{"formula": "MgCu2Sn", "sg": "P63/mmc", "case": "Bi substituting for Sn, 1 in 6", "xc": "PBEsol", "remark": "doubtful: it includes the strain energy of another functional's geometry", "substitution energy [eV]": 0.89}